Q: What does hybrid DFT (HSE06) give for interstitial O near the a-ZrO2/a-Al2O3 interface (interface 1, 4.3 Å into a-ZrO2, charge +2: bonded to 1 O + 2 Zr, charge -2: bonded to 3 Zr) (remark: one site in one model; a metastable level; includes a wider rearrangement of the stack; the defect moves or rebonds away from this site; its depth differs with its charge; this method missed its lab check)?
A: The (+2/+1) charge transition level above the a-ZrO2 VBM is 1.07 eV, the depth of the (+2/+1) defect level below the conduction band edge of amorphous ZrO2 is 3.99 eV, the (+2/+1) charge transition level above the a-Al2O3 VBM is 1.10 eV and the depth of the (+2/+1) defect level below the conduction band edge of amorphous Al2O3 is 4.34 eV.